Cl6In2RbY (R3) by r2SCAN => r2SCAN gap without the coupling 3.72 eV
Na2TlNbSe4 (Fmm2) by r2SCAN => r2SCAN gap without the coupling 1.69 eV
Hf2PdRuSb2 (I-42d) by r2SCAN => r2SCAN gap without the coupling 0.92 eV
Br6Cs2GeSr (Fm-3m) by r2SCAN => r2SCAN gap without the coupling 3.55 eV